DFT results

formula & symmetry & system & method & remark & result \\
\hline
V$_2$N & P-31m, No. 162 & substitutional Cu on the N site, most favorable crystallographically distinct site & PBEsol on r2SCAN geometries & not checked against measurements & solution energy (against bulk Cu and N2) 7.11 eV \\
amorphous InGaZnO4 of low density (5.53 g/cm³) & - & O atom (bonded to 2 Ga and 1 Zn; 3.93 Å from the defect) at interstitial H (charge +1; as a hydroxyl; nearest metals Ga at 2.3 Å, Ga at 2.3 Å, Zn at 2.5 Å, In at 2.9 Å and In at 3.0 Å) & HSE06 on r2SCAN geometries & such values missed their lab check; a learned potential made the glass; includes a lasting rearrangement of the glass & quadrupole coupling C_Q of ¹⁷O 4.84 MHz \\
amorphous multicomponent oxide with In, Ga and Zn cations in a mole ratio of 1:3:2 & - & O atom (neighbours Ga at 1.85 Å (which has 4 O), Ga at 1.88 Å (4 O), In at 2.12 Å (5 O); 2.57 Å from the defect) at an O vacancy (charge 0; the missing O was bonded to 1 In, 1 Ga and 1 Zn; nearest metals Zn at 1.5 Å, Ga at 1.6 Å, In at 2.5 Å, Ga at 3.1 Å and Ga at 3.1 Å), spectral broadening 1 eV, measured ZnO peak used as the energy calibration standard & LAK with a full core hole on r2SCAN geometries & not checked against measurements; a learned potential made the glass & peak cross-section of the O K-edge absorption (1st of 4 peaks) 0.76 Mb; peak cross-section of the O K-edge absorption (2nd of 4 peaks) 0.81 Mb; peak cross-section of the O K-edge absorption (3rd of 4 peaks) 0.89 Mb; peak cross-section of the O K-edge absorption (4th of 4 peaks) 0.40 Mb \\
a-Al$_2$O$_3$ (7.2 OH/nm²) & - & P atom (bonded to 3 H, and to Al of the surface) of intact adsorbed PH3, surface coverage 0.90 nm⁻² & PBEsol ΔSCF on r2SCAN+rVV10 geometries & its lab check passed, but had no case like this; one small patch, and a learned potential made the glass; the surface is metastable, as it has a lower form & core-level P 2p3/2 binding energy (from the vacuum level of the adsorbate-free surface, calibrated to one measured line) 137.01 eV \\
gas-phase reaction AlMe2(dmae) → AlMe2 + dmae & - & dmae: 2-dimethylaminoethoxo & ωB97M-V//PBE0-D3(BJ) in PySCF & not checked against measurements & bond dissociation enthalpy at 298 K 581.2 kJ/mol \\
reaction SiClI* → SiCl* + I* on Si-terminated ZrSi2(021) (axes c < a < b) & - & - & rev-vdW-DF2 & this method missed its lab check & activation barrier from the adsorbed reactant 0.13 eV \\
a free-standing (111) film of 5 cation layers cut from cubic P-43m HfO2 & - & with 2 H2O taken up on each face per 44 Å² cell & PBEsol on r2SCAN+rVV10 geometries & not checked against measurements; the film left that phase as it relaxed, and what it became depends on the search; sensitive to the arrangement of H & magnitude of the difference between its faces' vacuum levels 1.02 eV \\
amorphous SiO2 with 4.1 OH per nm² & - & reaction O-H* + HfCp(NMe2)3 → O-Hf(C5H5)(NMe2)2* + HNMe2 (HfCp(NMe2)3 = (cyclopentadienyl)tris(dimethylamido)hafnium) at a full inhibitor layer of butylphosphonic acid (bound by BuPO3H2 + OH* → PC4H10O3* + H2O; 3.4 per nm²), 1.45 nm² cell, gas at 10 Pa & transition-state theory on HSE06-D3(BJ)//r2SCAN+rVV10 & not checked against measurements; from a constrained structure, not a true saddle; one patch of a glass that a learned potential made; the separated products may be too high; the slab has a lower form; the true top may be higher; with estimated vibrations & log10 of the net rate per site in s⁻¹, ignoring competing reactions (150 °C) -29.4; log10 of the net rate per site in s⁻¹, ignoring competing reactions (250 °C) -24.7; log10 of the net rate per site in s⁻¹, ignoring competing reactions (350 °C) -21.6 \\
Mo–I bond scission of MoI* to Mo* + I* over Mo(111) & - & - & harmonic transition-state theory on optB88-vdW//rev-vdW-DF2 & the same calculation in rev-vdW-DF2 missed its lab check on barriers & log10 of the forward rate constant in s⁻¹ (200 °C) 9.8; log10 of the forward rate constant in s⁻¹ (300 °C) 10.2; log10 of the forward rate constant in s⁻¹ (400 °C) 10.5; log10 of the backward rate constant in s⁻¹ (300 °C, per site at unit coverages) 9.0 \\
gaseous P(OH)2⁺ & - & singlet, cation of: dihydroxophosphorus & ωB97X-D3(BJ) & - & Hirshfeld charge on the P atom 0.73 e; least positive Hirshfeld charge on one hydroxo ligand 0.13 e; most positive Hirshfeld charge on one hydroxo ligand 0.15 e \\
thermal Rh ALD on Rh(111) with [Rh(hfac)(CO)$_2$] as precursor and CH$_3$CH(CH$_3$)OH as co-reactant & - & doses: 10 Pa for 2 s then 100 Pa for 10 s, with 5 s purges, hfac: hexafluoroacetylacetonate & a mean-field microkinetic model on r2SCAN+rVV10//rev-vdW-DF2 (worse than guessing on published processes) & this model missed its lab check; the model has no sink for the precursor's carbon, so any that stays limits growth; the slab's lower magnetic state isn't used; no growth of Rh, with solid RhF3 favoured; that may be false, as this functional puts deposition too far uphill & net Rh growth per cycle (300 °C) 0.00 atoms/nm²; net Rh growth per cycle (400 °C) 0.00 atoms/nm² \\
solid Ni(C6H14PSe2)2 (C6H14PSe2 has SMILES CC(C)P(=[Se])([Se-])C(C)C) & - & molecular solid, P21/c, 2 f.u. per primitive cell & r2SCAN-D4//rev-vdW-DF2 & the same calculation in rev-vdW-DF2 missed its lab check on differences between like compounds & static sublimation energy (no vibrations) 154.6 kJ/mol; sublimation enthalpy at 298 K 151.6 kJ/mol; D4 dispersion part of the static sublimation energy 94.7 kJ/mol \\
gaseous AlH2(NHMe) & - & name: dihydrido(methylamido)aluminium & binary-encounter-Bethe (BEB) theory on Hartree-Fock orbitals with an ωB97M-V threshold & not checked against measurements & total electron-impact ionization cross section at 10 eV 0.123 Å²; total electron-impact ionization cross section at 12 eV 0.491 Å²; total electron-impact ionization cross section at 15 eV 1.54 Å²; total electron-impact ionization cross section at 20 eV 3.68 Å²; total electron-impact ionization cross section at 30 eV 6.59 Å²; total electron-impact ionization cross section at 50 eV 8.74 Å² \\
gas-phase reaction Al(N(CH3)2)2(MeCp) → AlH(N(CH3)2)(MeCp) + CH3NCH2 & - & - & PBE0-D3(BJ) & the same calculation in ωB97M-V missed its lab check on main-group barriers & activation enthalpy at 298 K (one step) 172.7 kJ/mol; activation entropy at 298 K and 1 bar (one step) -1 J/(mol K) \\
Si2N2O & Cmc21 & O on N's site next to a vacancy of N, in its lowest form at each charge & r2SCAN meta-GGA & not checked against measurements & relaxation volume (charge -2, Fermi level at the valence band top) 8.9 Å³; relaxation volume (charge -2, Fermi level at the conduction band bottom) -12.4 Å³; slope of the formation energy with tensile biaxial strain in the (001) plane (charge -2, Fermi level at the valence band top) -127 meV/%; slope of the formation energy with tensile strain under uniaxial stress along [100] (charge -2, Fermi level at the valence band top) -30 meV/% \\
one Mn atom on free-standing monolayer 1T-PtS2 with two S vacancies, one in each face and as close as they can be & - & - & rev-vdW-DF2 on r2SCAN+rVV10 geometries & not checked against measurements; the empty opening is metastable; a trap on the path costs more to leave; leaving the opening costs more & barrier to pass through the sheet from where it lands 0.80 eV \\